Computed values

MnGaGe (I4/mmm), (001) surface, slab thickness = 23.0 Å by SevenNet-0 (machine-learned potential) -> surface energy 0.39 J/m²
RuGa₂ (Fddd), (001) surface, slab thickness = 13.0 Å by r2SCAN -> surface energy 1.81 J/m²
TiSiGe (Fdd2), (010) surface, 4.3 Å film by r2SCAN -> surface energy 1.60 J/m²
Hf₆ZnSn₂ (P-62m), (10-10) surface, slab thickness = 19.8 Å by PBEsol -> surface energy 1.97 J/m²
Zr₈Au (I4/mmm), (100) surface, slab thickness = 9.6 Å by HSE06 (remark: doubtful: it includes the strain energy of another functional's geometry) -> surface energy 1.82 J/m²
MnPt5Ni6 (Cmmm), (010) surface, 16.8 Å film by GAM (remark: doubtful: it includes the strain energy of another functional's geometry) -> surface energy 1.75 J/m²
SrPd₄Si₂ (P4₂/mnm), (001) surface, slab thickness = 5.6 Å by PET-OMAD-S (machine-learned potential) -> surface energy 1.45 J/m²
TaRh (P4/nmm), (001) surface, slab thickness = 17.9 Å by PBEsol -> surface energy 3.16 J/m²